Calculated properties

Within r2SCAN+rVV10, trichloro(cyclopentadienyl)hafnium adsorbed on a full inhibitor layer of (dimethylamino)trimethylsilane (bound by SiMe3(NMe2) + H* → SiC3H9* + C2H7N; 2.5 per nm²), less one molecule per cell, on a-HfO2 (6.7 OH/nm²) (surface cell area 1.19 nm²) (remark: one patch of a glass that a learned potential made) is found to have a minimum interatomic distance between Cl of the adsorbed molecule and Hf of the substrate surface of 2.70 Å, a minimum interatomic distance between Hf of the adsorbed molecule and O of the substrate surface of 2.10 Å, a precursor Hf height above the top non-hydrogen atom of the undisturbed layer of -2.8 Å and an adsorbate net charge from Bader analysis of -0.11 e.